compound & space group & functional & result \\
\hline
orthorhombic perovskite NaMgF₃(001)/trigonal SiO₂(101̄0) & - & r2SCAN+rVV10 with HSE06 band edges & barrier height for holes going from the film to the substrate -1.26 eV; barrier height for electrons going from the substrate to the film 0.481 eV \\
Sc2NbWC3H & R3m & r²SCAN & weight gain in the first step of magnesium uptake 45.2 % \\